Computed values

tetragonal W₃B₂ (tungsten boride) [P4/mbm, No. 127] | RPBE (remark: −0.83 eV on another face) | adsorption energy of H by RPBE -0.57 eV
cubic Zr₄Co₇Ge₆ (zirconium cobalt germanide) [Im-3m, No. 229], (111) face | r²SCAN (remark: on the Co side of (111), next to Co) | barrier to splitting adsorbed H2 in r2SCAN 0.25 eV | transition-state energy for splitting H2 in r2SCAN -0.31 eV
tetragonal TiNb₄C₄ (titanium niobium carbide) [I4/m, No. 87] | r²SCAN | formation energy -0.73 eV per atom
triclinic MgVO₃ (magnesium vanadium oxide) [P-1, No. 2] | r2SCAN+U | largest atomic moment 0.75 μB | magnetisation 0.00 T | lead of parallel spins over the best other order -9 meV per magnetic atom
monoclinic SnTe₅ (tin telluride) [P2/m, No. 10] | r2SCAN+rVV10 | shear modulus 12 GPa | Young's modulus 33 GPa
cubic LiDyPd₆O₈ (lithium dysprosium palladium oxide) [Pm-3, No. 200] | r²SCAN | shear modulus 36 GPa | Young's modulus 100 GPa
MgCaSiO₄ olivine | r²SCAN | elongation of the equilibrium shape 1 | flatness of the equilibrium shape 1.258 | share of the equilibrium shape on its main form of face 34 % | mean surface energy of the equilibrium shape 1.27 J/m² | formation energy of a 5 nm particle -3.092 eV per atom | sphericity of the equilibrium shape 0.93
rhombohedral Y₂Rh₃Ge (yttrium rhodium germanide) [R-3m, No. 166] | r²SCAN | volume 17.6 Å³ per atom
Ag2GaTe3 [Cc], (110) surface | r²SCAN | surface energy 0.27 J/m²
FeHg7As8P8 [P1] | HSE06 | computed band gap 0.00 eV
PbO2 [Pnma], interstitial H | r²SCAN | binding energy of one added H atom 2.03 eV | volume that one added H atom takes up 7.4 Å³ | change of the cell's net moment with one H atom added 0.00 μB
rhombohedral intermetallic Tm₂MoAl₃ [R-3m, No. 166] | r²SCAN (remark: 4f levels left out) | computed band gap 0.00 eV
orthorhombic Hf₃CAs [Cmcm, No. 63] | r²SCAN | net magnetic moment 0.00 μB per atom
double perovskite LiBa2ReO6 [Fm-3m] | a learned potential, on slabs that it relaxed and DFT didn't | mean surface energy of the equilibrium shape, from slabs that a learned potential relaxed and DFT didn't 0.81 J/m² | share of the equilibrium shape on its main form of face, from slabs that a learned potential relaxed and DFT didn't 50 % | flatness of the equilibrium shape, from slabs that a learned potential relaxed and DFT didn't 1 | elongation of the equilibrium shape, from slabs that a learned potential relaxed and DFT didn't 1 | sphericity of the equilibrium shape, from slabs that a learned potential relaxed and DFT didn't 0.92
Mo2Be3B2 [C2/m] | r²SCAN | net magnetic moment 0.00 μB per atom
monoclinic Li₂Ti₄O₈H [Pc, No. 7] | r²SCAN | volume 10.2 Å³ per atom